Relaxed structures from a DFT study of an O vacancy near the interface of Hf0.5Zr0.5O2/SiO2 on Si(001)

They can include metastable forms and reference structures, such as a clean host or a free molecule. Learned potentials proposed many of the starting structures, and made any amorphous part.

A periodic cell (H8Hf34O259Si244Zr32), relaxed in HSE06:
577
Lattice="10.8885 10.8885 0 -10.8885 10.8885 0 1.0861 -0.355 38.0228" pbc="T T T"
O 2.869 13.604 0.148
O -2.546 8.099 0.215
O -8.018 13.606 0.159
O -2.549 18.988 0.215
Si -1.411 9.26 0.269
Si -6.845 14.735 0.292
Si 4.041 14.733 0.281
Si -1.411 20.146 0.266
Si 1.613 1.72 0.429
Si 2.028 7.055 0.377
Si -6.764 9.379 0.429
Si 4.132 9.386 0.439
Si 1.608 12.609 0.416
Si 2.02 17.935 0.37
Si -3.668 6.964 0.505
Si -3.669 17.852 0.507
Si -1.691 3.565 0.624
Si -3.367 12.683 0.584
Si 7.518 12.677 0.582
Si -1.692 14.46 0.623
Si 0.267 8.149 1.55
Si -8.036 10.937 1.627
Si 2.849 10.941 1.626
Si 0.265 19.035 1.55
Si 3.045 5.46 1.723
Si -2.387 10.902 1.718
Si 8.502 10.899 1.719
Si -5.198 13.671 1.668
Si 5.688 13.672 1.662
Si 3.044 16.345 1.716
Si -2.554 5.38 1.807
Si -5.232 8.19 1.752
Si 5.659 8.189 1.761
Si -2.555 16.27 1.813
Si 0.123 2.759 1.864
Si 0.123 13.647 1.858
Si -1.075 6.791 2.999
Si -9.335 9.531 3.003
Si 1.553 9.532 3.005
Si -6.593 12.264 2.985
Si 4.294 12.267 2.983
Si -1.076 17.681 3.004
Si 1.583 4.156 3.076
Si -6.525 6.796 3.125
Si 4.364 6.795 3.136
Si -3.831 9.568 3.052
Si 7.06 9.568 3.06
Si 1.584 15.043 3.071
Si -1.082 1.287 3.197
Si -3.942 4.105 3.162
Si -1.082 12.177 3.195
Si -3.941 14.994 3.168
Si -2.513 2.709 4.439
Si 0.241 5.491 4.447
Si -7.947 8.19 4.387
Si -2.454 8.165 4.373
Si 2.938 8.191 4.393
Si -5.228 10.917 4.388
Si 5.657 10.919 4.391
Si -7.931 13.628 4.386
Si -2.512 13.595 4.442
Si 2.956 13.629 4.383
Si 0.243 16.377 4.446
Si -2.452 19.053 4.383
Si -5.219 5.47 4.538
Si -10.602 10.836 4.5
Si 0.283 10.837 4.5
Si -5.218 16.355 4.548
Si -1.127 4.093 5.776
Si 4.282 4.079 5.815
Si -3.801 6.838 5.805
Si 1.597 6.846 5.788
Si -6.57 9.543 5.762
Si -1.122 9.497 5.8
Si 4.315 9.546 5.767
Si -3.876 12.25 5.787
Si -9.251 12.259 5.795
Si 1.635 12.261 5.792
Si 7.012 12.256 5.786
Si -1.125 14.978 5.777
Si 4.283 14.973 5.806
Si -3.8 17.723 5.815
Si 1.603 17.734 5.782
Si -1.116 20.387 5.805
Si 0.247 2.734 7.136
Si 2.942 5.476 7.144
Si -5.19 8.197 7.141
Si 5.695 8.197 7.144
Si -2.491 10.888 7.121
Si 8.401 10.894 7.118
Si 0.247 13.618 7.139
Si 5.675 13.63 7.145
Si 2.948 16.367 7.14
Si -2.463 5.456 7.168
Si 0.239 8.163 7.174
Si -7.897 10.907 7.164
Si 2.984 10.912 7.167
Si -5.217 13.615 7.151
Si -2.459 16.335 7.174
Si 0.251 19.049 7.172
Si -1.135 1.372 8.483
Si -3.85 4.094 8.507
Si 1.594 4.118 8.499
Si -6.551 6.815 8.495
Si -1.112 6.812 8.545
Si 4.329 6.815 8.498
Si -9.267 9.529 8.507
Si -3.823 9.55 8.511
Si 1.605 9.535 8.507
Si 7.068 9.555 8.503
Si -1.134 12.249 8.483
Si -6.538 12.264 8.538
Si 4.351 12.28 8.523
Si -3.848 14.963 8.508
Si 1.598 15.011 8.491
Si -1.097 17.695 8.54
Si 0.216 -0.013 9.824
Si 2.986 2.784 9.847
Si 0.208 10.874 9.845
Si 2.997 13.692 9.838
Si -2.495 2.729 9.867
Si 0.245 5.45 9.895
Si 5.686 5.445 9.86
Si -5.192 5.467 9.875
Si -7.884 8.18 9.874
Si -2.48 8.188 9.894
Si 2.99 8.192 9.868
Si 8.416 8.182 9.871
Si -5.151 10.911 9.887
Si 5.742 10.935 9.864
Si -2.495 13.59 9.871
Si 0.256 16.333 9.899
Si 1.594 1.382 11.087
Si 1.607 12.288 11.069
Si -1.161 4.104 11.224
Si -3.851 6.835 11.247
Si 1.62 6.828 11.225
Si 7.042 6.813 11.201
Si -6.474 9.523 11.223
Si 4.405 9.559 11.187
Si -1.156 14.972 11.209
Si 1.638 17.709 11.235
Si 4.356 4.104 11.273
Si -1.139 9.54 11.291
Si 9.761 9.544 11.253
Si -3.811 12.237 11.31
Si 7.07 12.27 11.292
Si 4.359 15.018 11.274
Si -7.884 10.958 12.397
Si 3.031 11.015 12.391
Si 0.21 2.661 12.457
Si 0.232 13.554 12.45
Si -2.492 5.503 12.613
Si 3.002 5.518 12.601
Si 0.272 8.18 12.607
Si 5.748 8.196 12.59
Si -2.517 16.346 12.577
Si 3.026 16.42 12.638
Si 0.259 19.061 12.579
Si -5.133 8.193 12.69
Si -2.51 10.84 12.741
Si 8.396 10.867 12.675
Si -5.169 13.616 12.662
Si 5.73 13.665 12.66
Si 1.587 4.036 13.725
Si -9.185 9.601 13.748
Si 1.744 9.631 13.72
Si 1.586 14.946 13.734
Si -6.557 12.173 13.909
Si -1.039 12.212 13.94
Si 4.334 12.259 13.924
Si -1.124 17.702 13.925
Si -3.835 4.171 14.046
Si -1.087 6.829 14
Si 4.317 6.945 13.989
Si 9.806 12.227 13.954
Si -3.842 15.008 14.04
Si -6.57 6.936 14.098
Si 7.083 9.486 14.099
Si -3.796 9.465 14.251
Si 2.682 2.478 15.046
Si 0.1 5.153 15.098
Si 3.435 8.847 15.125
Si 2.68 13.44 15.114
Si 0.079 16.076 15.073
Si 0.587 0.18 15.159
Si -2.161 2.987 15.217
Si -7.58 8.784 15.241
Si 5.218 10.458 15.158
Si 0.646 11.082 15.158
Si -2.117 13.848 15.195
Si 5.873 5.792 15.289
Si -5.746 10.401 15.256
Si -4.962 5.805 15.397
Si 8.27 7.851 15.445
O 1.602 1.38 15.588
Si -2.517 7.828 15.64
O 1.631 12.297 15.619
O -1.013 4.07 15.69
O -1.01 14.974 15.67
O 7.086 6.778 15.752
O -3.734 6.771 15.883
H 0.892 5.766 16.183
H 0.848 16.706 16.168
O 3.161 3.237 16.397
O 0.443 10.226 16.545
O -2.656 13.075 16.535
O 8.085 13.163 16.542
O 3.081 14.239 16.473
O 2.788 8.83 16.648
H 5.476 10.835 16.577
O 0.336 21.141 16.559
O 5.067 5.487 16.676
H -5.509 10.87 16.651
O 2.506 19.546 16.698
O 5.175 16.32 16.794
O -1.967 19.014 16.933
O -1.816 8.011 17.144
Si 1.494 9.373 17.462
Si 1.292 20.251 17.54
O -4.332 14.601 17.736
Si 2.653 3.318 17.928
O 0.71 8.058 17.947
O 1.131 3.9 18.006
Si -3.017 13.696 17.985
Si 2.621 14.324 18.021
O -0.855 16.843 17.997
Si 5.322 4.704 18.057
O -0.714 5.819 18.068
Si 7.858 13.633 18.075
O 6.558 14.589 18.114
O 1.105 14.946 18.142
Si 5.354 15.652 18.248
Si -1.116 18.431 18.195
O 0.328 19.153 18.227
Si -0.741 7.425 18.255
O -1.607 3.395 18.529
O -1.636 14.403 18.497
O 3.88 4.167 18.593
O -8.211 12.751 18.596
O 2.642 12.841 18.642
Si -0.292 4.369 18.671
O -8.934 10.25 18.713
O 2.015 10.268 18.707
O 3.868 15.141 18.706
Si -0.375 15.44 18.662
O 7.388 12.398 18.987
O -3.561 12.603 19.016
O 5.91 5.617 19.257
O -4.986 5.792 19.384
Si -8.878 11.641 19.541
Si 2.075 11.649 19.555
O -1.925 18.677 19.606
O -0.955 7.758 19.85
O 0.496 1.233 19.896
O -4.342 10.222 19.888
O 6.537 10.094 19.996
O 0.562 12.072 19.968
O -0.019 4.504 20.24
Si -3.451 11.543 20.216
O -0.224 15.681 20.243
O -1.858 11.212 20.285
Si 7.437 11.437 20.278
O 9.035 11.161 20.462
Si -4.625 16.155 20.794
Si -4.412 5.574 20.889
O -8.033 11.491 20.895
O 2.953 11.485 20.892
Si -0.617 11.89 21.022
Si -0.578 1.038 21.069
O -2.943 4.96 21.105
O -3.196 15.482 21.117
Si -1.817 18.922 21.211
Hf 5.796 8.836 21.302
O 5.102 4.313 21.415
Si -0.546 7.233 21.379
Hf -5.061 9.16 21.367
O 6.222 6.733 21.492
O -4.338 7.129 21.471
O 2.928 5.814 21.622
O 3.863 8.268 21.601
O 5.419 15.43 21.61
O -0.644 19.855 21.63
O -3.895 12.102 21.656
O 6.962 12.067 21.678
O 3.182 16.729 21.711
O 1.156 7.789 21.842
Zr -1.273 15.374 21.818
O -0.915 2.416 21.918
Zr -1.105 4.529 21.859
O -0.903 13.285 21.863
O -6.78 8.307 22.011
O 7.709 8.597 22.006
O -1.689 17.501 22.052
O 2.815 3.18 22.233
Si 3.715 4.502 22.178
Si 2.715 7.305 22.206
O 3.003 14.095 22.188
Si 3.944 15.398 22.241
O 1.483 18.652 22.174
O -0.219 10.982 22.312
O 10.93 11.176 22.366
Si 2.944 18.151 22.434
O -1.205 8.284 22.484
O 5.185 10.287 22.613
O -5.974 10.611 22.637
O -3.709 9.39 22.73
Hf 3.136 11.935 22.793
Hf -7.74 11.954 22.783
O 0.325 15.669 23.137
O 0.464 4.875 23.197
Zr 0.571 20.15 23.166
Zr 7.483 6.671 23.32
O 2.351 9.967 23.282
Zr -3.39 7.427 23.404
Zr 0.406 9.287 23.377
O -8.47 10.033 23.362
O 1.475 12.744 23.515
Hf -4.358 11.658 23.552
Hf 6.52 11.716 23.595
O 4.871 12.847 23.649
O -6.005 12.902 23.712
O 1.529 1.839 23.753
O 3.726 4.779 23.823
O -4.479 15.923 23.845
O -4.195 5.47 23.902
O 2.995 7.402 23.862
Hf -0.538 12.476 23.907
O 3.845 15.603 23.884
O -2.097 15.765 23.93
Hf -0.508 1.587 23.954
O -1.884 4.678 23.955
O 5.658 7.601 24.009
O -2.534 12.884 23.987
O 8.318 12.858 24.017
Zr 4.226 9.213 24.147
Hf 1.833 14.74 24.127
O 3.244 18.162 24.102
Hf 1.823 3.818 24.231
Zr -6.642 9.314 24.223
O -5.138 7.798 24.3
Zr -0.53 16.908 24.747
O 0.484 18.717 24.717
O 0.47 7.794 24.762
O -0.305 10.677 24.807
O 10.547 10.669 24.788
O -2.278 18.336 24.796
Zr -0.548 5.925 24.887
O 6.155 10.123 24.906
Hf 4.994 5.911 25.03
O -2.201 7.433 24.977
O -4.858 10.223 25.011
Zr -3.451 14.494 25.032
Zr 7.503 14.594 24.963
Hf 5.07 16.888 25.029
O 3.612 11.203 25.053
O -7.307 11.241 25.173
O 0.084 13.928 25.232
O 0.08 3.099 25.317
O 1.329 16.351 25.442
O 1.316 5.465 25.581
O 6.528 12.535 25.592
O -4.299 12.56 25.586
Zr -6.371 13.062 25.776
Zr 4.539 13.12 25.785
O 2.658 13.874 25.828
O 5.58 14.944 25.797
O 2.7 3.024 25.954
O -5.356 14.92 25.957
Hf 2.074 18.205 26.039
Hf 2.049 7.314 26.075
O -7.303 8.794 26.121
O 3.597 8.757 26.051
O 6.638 6.284 26.357
O 3.685 6.073 26.518
O -4.264 6.315 26.5
O 3.71 16.949 26.543
O 8.561 9.744 26.563
O -2.323 9.77 26.602
O -1.153 16.902 26.624
O -1.162 5.969 26.76
Hf 8.242 7.587 26.818
Hf 10.464 10.455 26.825
Zr 6.753 10.63 26.769
Zr -4.147 10.663 26.84
O -2.959 3.747 26.904
O 1.171 9.131 26.933
Hf -0.436 10.476 26.899
Zr 2.954 10.476 26.948
O 1.411 11.685 26.921
O -2.95 14.642 26.937
O 1.189 20.02 26.942
O 1.396 0.796 26.954
Hf -2.653 7.586 26.967
Zr -7.942 10.486 27.017
O -0.988 12.397 27.113
O 9.89 12.371 27.102
Hf 0.883 13.629 27.147
Hf 0.88 2.735 27.206
O -6.18 11.737 27.413
O 4.654 11.713 27.359
O 6.465 8.791 27.612
O -4.397 8.807 27.675
Zr -4.428 15.809 27.927
Zr 6.467 15.795 27.942
O 1.864 6.899 28.119
O 1.808 17.743 28.083
O -0.991 18.805 28.095
O -0.994 7.909 28.189
O 7.224 12 28.222
O -0.525 14.832 28.227
O -0.555 3.903 28.293
O -3.64 12.041 28.258
O 4.907 14.441 28.323
O 2.237 14.62 28.328
O 2.198 3.771 28.394
Hf 8.804 13.39 28.417
Zr 3.31 5.476 28.544
Hf -2.051 13.428 28.457
O -6.009 14.534 28.486
Zr 3.281 16.373 28.503
O -2.911 17.059 28.58
O -2.919 6.142 28.683
Hf -0.972 16.77 28.797
Hf -0.982 5.833 28.895
O -5.758 6.357 28.937
O 5.159 6.396 28.884
O 2.715 9.712 28.926
O -0.334 10.341 28.946
O 10.544 10.336 28.929
O -8.184 9.693 28.979
Zr 0.752 19.417 29.046
Zr 0.774 8.507 29.066
Zr 5.571 12.735 29.244
Zr -5.315 12.774 29.271
Hf 5.737 8.325 29.448
O 0.856 12.767 29.438
O 0.881 1.865 29.459
Hf -5.17 8.298 29.482
O 7.242 14.345 29.462
O -3.629 14.374 29.473
O -5.527 10.443 29.722
O 5.358 10.459 29.697
O 3.691 12.385 29.935
O -7.188 12.384 29.954
O 0.179 6.916 30.22
O 0.128 17.829 30.184
Hf 2.325 2.959 30.281
O -1.679 12.771 30.34
O 9.196 12.763 30.315
Hf 2.313 13.847 30.251
O 2.89 5.094 30.433
O 2.844 15.953 30.402
O -3.56 8.201 30.472
O 7.336 8.209 30.457
Hf -7.315 10.356 30.605
Hf 3.559 10.356 30.572
Zr -0.044 11.392 30.668
Zr 10.833 11.379 30.65
O -1.37 15.538 30.812
O -1.366 4.659 30.851
O -6.516 8.465 30.987
O 4.373 8.472 30.952
O 0.862 9.363 30.965
O 0.83 20.25 30.965
O -5.075 13.398 31.326
O 5.806 13.391 31.303
Zr -3.003 14.141 31.485
Zr 7.881 14.127 31.466
O 1.941 0.845 31.688
O 1.039 3.702 31.731
O 1.938 11.739 31.672
O 1.028 14.563 31.723
Si -3.197 8.418 32.026
Si 7.684 8.424 32.016
Si -0.335 15.379 32.03
O 3.479 3.376 32.144
Si -0.328 4.498 32.069
O 3.477 14.265 32.123
O -3.828 4.939 32.172
Hf 0.258 7.861 32.232
O -3.825 15.841 32.179
Hf 0.241 18.747 32.219
O 2.382 7.212 32.339
O -1.73 7.869 32.268
O 2.376 18.092 32.332
O -1.746 18.753 32.278
O -3.435 9.967 32.396
O 7.444 9.972 32.386
O -1.032 11.027 32.381
O 9.849 11.031 32.376
Zr 2.498 5.186 32.549
Zr 2.485 16.064 32.531
Si -6.086 13.486 32.603
Si 4.801 13.488 32.584
O 0.32 5.815 32.724
O -3.113 12.609 32.719
O 7.77 12.612 32.714
O 0.317 16.695 32.681
O -7.692 9.839 32.781
O 3.196 9.843 32.758
O -4.385 7.606 32.868
O 6.486 7.616 32.853
O 4.727 5.966 33.041
Hf -6.852 7.948 33.041
Hf 4.049 7.962 33.026
Si -2.508 11.152 33.02
Si 8.376 11.154 33.014
O -6.649 12.006 32.978
O 4.238 12.009 32.967
O 4.732 16.851 33.046
Si -8.159 11.362 33.078
Si 2.731 11.366 33.063
O -1.11 3.581 33.182
Si -4.51 5.954 33.194
Si 6.371 5.965 33.195
O -1.127 14.481 33.159
O -5.479 14.201 33.936
O 5.406 14.198 33.921
O 0.287 8.718 34.02
O 0.283 19.593 34.013
O 1.919 0.779 34.406
O 1.916 11.673 34.387
O 2.439 5.236 34.503
O 2.42 16.116 34.488
O -3.694 5.84 34.602
O -2.657 10.965 34.639
O 8.224 10.966 34.633
O -3.711 16.749 34.608
Si -0.9 3.432 34.837
Si -0.908 14.328 34.816
O 3.414 7.65 34.889
O 3.392 18.526 34.899
O 0.623 2.876 35.189
O 0.614 13.768 35.169
O -1.623 7.456 35.34
O -2.097 13.394 35.341
O -1.637 18.353 35.342
O 3.479 2.536 35.43
O -1.257 4.901 35.392
O 3.474 13.428 35.416
O 8.796 13.387 35.354
O -1.269 15.797 35.371
Si 1.956 1.942 35.544
Si 2.453 6.49 35.526
Si -0.135 8.142 35.455
Si 1.95 12.835 35.528
Si -5.787 13.687 35.468
Si 5.098 13.688 35.455
Si 2.432 17.361 35.523
Si -0.143 19.026 35.451
Si -2.401 6.056 35.573
O -4.693 12.471 35.615
O 6.193 12.474 35.609
Si -2.41 16.951 35.572
Si -3.084 12.142 35.658
Si 7.8 12.139 35.658
O 0.945 7 35.821
O 0.924 17.87 35.818
O -0.081 9.224 36.695
O -5.454 14.693 36.709
O 5.429 14.694 36.697
O -0.078 20.108 36.691
O 1.886 1.247 37.006
O 2.892 5.928 36.985
O 1.88 12.143 36.992
O 2.873 16.802 36.983
O -3.018 6.003 37.073
O -3.016 16.887 37.076
H -5.032 9.597 37.241
O -2.735 11.695 37.159
O 8.144 11.685 37.159
H -0.127 3.635 37.318
H 5.868 9.603 37.253
H -0.134 14.531 37.314
O -6.76 7.893 37.975
O 4.136 7.901 37.983
